formula  space group  method  electron density-of-states effective mass [mₑ]  effective DOS N<sub>c</sub> (T = 300 K) [per cm³]  splitting between the lowest and second-lowest conduction bands [eV]  hole effective mass [mₑ]  m<sub>h</sub>* (DOS) [mₑ]  effective density of states in the valence band at 300 K [per cm³]
Na4ZnU3N8  R-3m  r2SCAN  3.3  1.5e+20  0.25  1.7  4.3  2.2e+20